Computed values

crystal  symmetry  theory  refractive index at long wavelengths  electronic permittivity  refractive index at 589 nm  birefringence at long wavelengths  birefringence at 589 nm  onset of direct absorption at 1 per μm [eV]
K6NbTlAs4  No. 62  r²SCAN+rVV10 shifted to the HSE06 gap  2.69  7.22  3.58  0.314  0.838  1.86